Simulation summary

Within DD-PBE0 on HSE06 geometries, Rh on Hf's site in monoclinic HfO2 (space group P21/c) (charge +2, spin 3/2, about C1 symmetry, nucleus: O with 3 Hf at 2.05 to 2.12 Å, 5.18 Å from the atom with the most spin) (remark: a lower, rearranged state exists; the sign means little, as η is near 1) is found to have a quadrupole coupling eQVzz/h of ¹⁷O of -0.74 MHz.
Within PBEsol on HSE06 geometries, a magnesium–magnesium defect pair (Mg$_{\mathrm{Al}}$–Mg$_{\mathrm{Al}}$) in sapphire (Al$_2$O$_3$) (charge 0, spin 1, about Ci symmetry, nucleus: O with 4 Al at 1.87 to 2.04 Å, 2.51 Å from the atom with the most spin, mean of 2 alike) (remark: the sign means little, as η is near 1) is found to have a quadrupole coupling eQVzz/h of ¹⁷O of -1.00 MHz.
Within r²SCAN on HSE06 geometries, a vanadium substitutional on zirconium in monoclinic ZrO$_2$ (charge +2, spin 1/2, about C1 symmetry, nucleus: O with 1 V at 1.71 Å and 2 Zr at 2.28 to 2.45 Å, 2.6 Å from the atom with the most spin) (remark: a lower, rearranged state exists) is found to have a quadrupole coupling eQVzz/h of ¹⁷O of -1.53 MHz and a net spin on the atom (in its Voronoi cell) of 0.023 electrons.
Ca on Ga's site next to Hf on Ga's site in β-Ga2O3 (space group C2/m) (charge +1, spin 1/2, on the Ga site with 6 O at a mean 2.00 Å and the Ga site with 6 O at a mean 2.00 Å, about C1 symmetry, nucleus: O with 3 Ga at 1.86 to 1.95 Å, 2.75 Å from the atom with the most spin) was studied in r²SCAN on HSE06 geometries, where its quadrupole coupling eQVzz/h of ¹⁷O equals 6.21 MHz and its net spin on the atom (in its Voronoi cell) equals 0.061 electrons.